We ran BLYP on Bi3RuTi2O9 (C2/m) and found that its D(E) averaged from about 0.4 eV below to about 0.4 eV above EF is 0.351 states/eV per atom.
We ran HSE06 on Al6N3P2As (No. 25) and found that its D(E) averaged from about 0.4 eV below to about 0.4 eV above EF is 0.107 states/eV per atom.
We ran MS-PBEl on Ir6LiAl5 (No. 65) (under uniaxial strain of +1% in the [001] direction) and found that its D(E) averaged from about 0.4 eV below to about 0.4 eV above EF is 0.205 states/eV per atom.
When Sc2Al6AsP3 (Amm2) is calculated with WC, the D(E) averaged from about 0.4 eV below to about 0.4 eV above EF is 0.320 states/eV per atom.
When HfZr2NbS8 (No. 21) is calculated with GFN1-xTB (tight binding), the D(E) averaged from about 0.4 eV below to about 0.4 eV above EF is 0.672 states/eV per atom.
When Ni12AlSb3 (P4/mmm) is calculated with PBEsol, the D(E) averaged from about 0.4 eV below to about 0.4 eV above EF is 0.680 states/eV per atom, the Voigt–Reuss–Hill shear modulus is 85.76 GPa, the modulus of elasticity (Hill average) is 224.6 GPa, the single-crystal elastic constant C11 is 294.5 GPa, the single-crystal elastic constant C12 is 142.5 GPa and the single-crystal elastic constant C13 is 153.9 GPa.
When LaCuN3 (R-3m) is calculated with PBEsol, the D(E) averaged from about 0.4 eV below to about 0.4 eV above EF is 0.710 states/eV per atom.
We ran PBEsol on SrCaCoMoO6 (P4/n) and found that its D(E) averaged from about 0.4 eV below to about 0.4 eV above EF is 0.362 states/eV per atom, its largest on-site spin moment is 2.569 μB and its relative energy E_rel (reference: I-4 ordering) is 2.351 meV atom⁻¹.
When GeSi3C3Sn (No. 156) (under uniaxial strain of -3% in the [0001] direction) is calculated with GFN1-xTB (tight binding), the D(E) averaged from about 0.4 eV below to about 0.4 eV above EF is 0.070 states/eV per atom, the strain energy per atom is 10.50 meV atom⁻¹ and the uniaxial stress σ (positive in tension) is -8.049 GPa.
When NbW3SSe7 (No. 156) (pressure: 3 GPa) is calculated with rev-vdW-DF2, the D(E) averaged from about 0.4 eV below to about 0.4 eV above EF is 0.240 states/eV per atom.
We ran r2SCAN on Ir4SiGe (Pmn21) (on the lattice of Co4SiGe) and found that its D(E) averaged from about 0.4 eV below to about 0.4 eV above EF is 0.332 states/eV per atom, its Voigt–Reuss–Hill shear modulus is 283.9 GPa, its modulus of elasticity (Hill average) is 764.1 GPa, its isotropic Poisson ratio (VRH) is 0.346, its speed of sound (longitudinal, polycrystalline) is 7.385 km s⁻¹ and its transverse wave speed cT in a polycrystalline solid is 3.585 km s⁻¹.
We ran LDA on VMoP2 (No. 164) and found that its D(E) averaged from about 0.4 eV below to about 0.4 eV above EF is 0.534 states/eV per atom.
When Sr2La2CuAgO8 (No. 38) is calculated with PBEsol, the D(E) averaged from about 0.4 eV below to about 0.4 eV above EF is 0.231 states/eV per atom.
When YLu5Ru4Ni2 (No. 139) (pressure: 4.5 GPa) is calculated with HSE06, the D(E) averaged from about 0.4 eV below to about 0.4 eV above EF is 0.346 states/eV per atom.
When Ni5AgIn9 (P31m) is calculated with HSE06, the D(E) averaged from about 0.4 eV below to about 0.4 eV above EF is 0.234 states/eV per atom.
We ran HSE06 on Li7Mg5Ni4Ag2 (No. 8) ((001) biaxial strain, ε∥ = +1%, ε⊥ = 0) and found that its D(E) averaged from about 0.4 eV below to about 0.4 eV above EF is 0.320 states/eV per atom.